1. α-cristobalite SiO$_2$(101) surface with 4.9 single silanol groups per nm², band of the twist of CH2 bonded to two C (mixed with the wag of CH2 bonded to two C; the higher in wavenumber of 2 such; one mode per cell) at the reacting site after the step Ru(chd)(CO)3 → Ru(chd)(CO)2* + CO (chd = 1,3-cyclohexadiene), lateral cell size 1.6 nm²: PBEsol (remark: such values missed their lab check in r2SCAN+rVV10; the product may have lower forms) wave number (harmonic) 1207 1/cm